DFT results

monoclinic Mg7In in C2/m, no. 12, In_Mg^{0} defect (next to 12 Mg), 32-atom cell, In-rich | HSE06 (remark: doubtful: it includes the strain energy of another functional's geometry) | defect formation energy: -0.4 eV
orthorhombic La2Pd3ZnSn4 in C222, no. 21, Al_Sn defect (site 1 of 3), 1 in 12 | r²SCAN | density of states within about 0.4 eV of the Fermi level: 0.404 states/eV per atom
monoclinic ordered CdGeP1.5As0.5 in C2, no. 5 | r²SCAN | mean electron mass: 0.08 electron masses
CoIn6Bi2 in P-62m, (10-10) surface, 13.8 Å film | r²SCAN | surface energy: 0.3 J/m²